| Crystal | Symmetry | Theory | Result |
|---|---|---|---|
| SrScP | P4/nmm | r²SCAN+rVV10 | avg. Bader charge (Sr) 1.03 e; avg. Bader charge (Sc) 1.31 e; avg. Bader charge (P) -2.34 e |
| AcNbVO6 | C2 | r²SCAN+U | avg. Bader charge (Ac) 2.43 e; avg. Bader charge (Nb) 2.86 e; avg. Bader charge (V) 2.22 e; avg. Bader charge (O) -1.25 e |
| Eu₂Cl₅ | C2/c | r²SCAN+rVV10 | avg. Bader charge (Eu) 1.88 e; avg. Bader charge (Cl) -0.75 e |
| TaZn₂ Laves phase | - | DFT (r2SCAN) | avg. Bader charge (Ta) 0.62 e; avg. Bader charge (Zn) -0.31 e |
| Hf₂TiRu | P4/mmm | DFT (r2SCAN) | avg. Bader charge (Hf) 0.81 e; avg. Bader charge (Ti) 0.21 e; avg. Bader charge (Ru) -1.83 e |
| Hf₂InAl | P4/mmm | DFT (r2SCAN) | avg. Bader charge (Hf) 0.74 e; avg. Bader charge (In) -1.04 e; avg. Bader charge (Al) -0.43 e |
| RbLaHgS3 | Cmcm | r²SCAN+rVV10 | avg. Bader charge (Rb) 0.84 e; avg. Bader charge (La) 1.92 e; avg. Bader charge (Hg) 0.37 e; avg. Bader charge (S) -1.04 e |
| NbCuGa | P2₁/m | DFT (r2SCAN) | avg. Bader charge (Nb) 0.66 e; avg. Bader charge (Cu) -0.21 e; avg. Bader charge (Ga) -0.45 e |
| ZnSb₂ | P4₃2₁2 | r²SCAN+rVV10 | avg. Bader charge (Zn) 0.31 e; avg. Bader charge (Sb) -0.16 e |
| KTlSiSeS₂ | C2/m | r²SCAN+rVV10 | avg. Bader charge (K) 0.84 e; avg. Bader charge (Tl) 0.58 e; avg. Bader charge (Si) 2.57 e; avg. Bader charge (Se) -1.19 e; avg. Bader charge (S) -1.40 e |
| AgZnAl₂ | R3̄m | DFT (r2SCAN) | avg. Bader charge (Ag) -0.84 e; avg. Bader charge (Zn) -0.66 e; avg. Bader charge (Al) 0.75 e |
| PoCl | C2/m | r²SCAN+rVV10 | avg. Bader charge (Po) 0.59 e; avg. Bader charge (Cl) -0.59 e |
| MgIn₆Cl₈ | R3̄ | r²SCAN+rVV10 | avg. Bader charge (Mg) 1.74 e; avg. Bader charge (In) 0.75 e; avg. Bader charge (Cl) -0.78 e |
| YZr₂Ag | P4mm | DFT (r2SCAN) | avg. Bader charge (Y) 1.13 e; avg. Bader charge (Zr) 0.17 e; avg. Bader charge (Ag) -1.31 e |
| Sr₂Pt₃GaAl₄ | P4̄m2 | DFT (r2SCAN) | avg. Bader charge (Sr) 1.39 e; avg. Bader charge (Pt) -2.80 e; avg. Bader charge (Ga) -0.96 e; avg. Bader charge (Al) 1.65 e |
| Rb₂SrYbAs₂ | P4̄m2 | r²SCAN+rVV10 | avg. Bader charge (Rb) 0.72 e; avg. Bader charge (Sr) 1.32 e; avg. Bader charge (Yb) 1.29 e; avg. Bader charge (As) -2.02 e |